## Fe8Pt (I4/mmm), neutral Pt-on-Fe antisite (next to 13 Fe and 1 Pt), 27-atom cell
GGA-PBEsol results
near-Fermi-level density of states (DOS, window half-width ≈ 0.4 eV): 0.908 states/eV per atom
DOS spin polarization near E_F: -5.32 %
net magnetic moment of the simulation cell (spin only): 59.04 μB
largest atomic spin magnetic moment: 2.534 μB

## CdZn2O3 (P21), neutral O interstitial, 24-atom cell, from the pure elements
GGA-PBEsol results
formation energy: 1.48 eV

## RhIrBaP2 (I-4m2)
GGA-PBEsol results
lowest Γ-point phonon frequency excluding acoustic modes (imaginary reported as negative): 79.27 1/cm

## Al2SiO5 (Pnnm), In substituting for Al (6-fold site), 1 in 8
HSE results
length of lattice vector a: 7.830 angstrom
cell length b: 7.958 angstrom
unit-cell edge length c: 5.688 angstrom
average of the 6 shortest interatomic distances from the doping site: 2.125 angstrom
per-atom volume change ΔV/V_0: 3.703 %